- HfS2 (P-3m1) with V replacing 4.17% of the Hf atoms, i.e. 6.2×10²⁰ V atoms per cm³, bulk layered crystal, periodic array of neutral dopants, at the undoped r2SCAN+rVV10 lattice, no spin-orbit coupling: LAK on r²SCAN+rVV10 geometries (remark: not checked against measurements) mean energy of the majority-spin V d level in the conduction band (above the valence band edge) 2.49 eV, bottom of the majority-spin V d level in the conduction band (above the valence band edge) 2.40 eV, top of the majority-spin V d level in the conduction band (above the valence band edge) 2.59 eV, filling of the majority-spin V d level in the conduction band 0.0 %, share on V of the majority-spin V d level in the conduction band 34 %